First-principles data

## amorphous SiO2 with 1.4 free OH groups per square nanometre, ligand transfer O* + PCl3 → O-PCl2* + Cl*, which hands Cl to a top Si atom (originally bonded to 4 O), 1.45 nm² cell
ωB97M-V//r2SCAN+rVV10 with a CCSD(T) cluster correction results
remark: not checked against measurements; one patch of a glass that a learned potential made; the site is in a strained three-membered ring; the surface is metastable, as it has a lower form
activation barrier (from the adsorbed state): 1.70 eV
transition-state energy (relative to the separated reactants): 1.18 eV
reverse barrier: 2.79 eV
overall barrier (largest rise from any state to a later one): 1.70 eV

## Si(110), with one H on each top Si atom, etch step (*Si)(*SiH)2SiCl + HCl(g) → (*Si)(*SiH)SiCl2 + *SiH2 (HCl breaking the Si-Si chain bond), 1.25 nm² cell
r2SCAN+rVV10 results
remark: this method missed its lab check on barriers
activation barrier (from the adsorbed state): 2.01 eV
transition-state energy (relative to the separated reactants): 1.82 eV
reverse barrier: 0.96 eV